Computed values

crystal & space group & system & method & remark & substitution energy [eV] \\
\hline
Rb2TlInI4 & P2/m & Br substituting for I (next to 2 In, 3 Rb and 1 Tl), 1 in 16 & PET-OMat-S (machine-learned potential) & - & -0.4 \\
bcc In & - & substitutional La (La$_\text{In}$), 1 in 32 & MACE-MPA-0 (machine-learned potential) & - & -1.5 \\
Mo$_3$N$_6$TiZr$_2$ & #149 & S substitutional on N (S$_\text{N}$), 1 in 18 & r2SCAN+D3(BJ)-ATM & doubtful: the cells may differ in a second way, such as a distortion that only some of them made, so their differences needn't come from the stated change & 1.1 \\
Na$_2$SrTe$_4$Th & #10 & Sb substitutional on Te (Sb$_\text{Te}$) (next to 3 Na, 1 Sr and 2 Th), 1 in 16 & DFT-HSE06 & - & 2.3 \\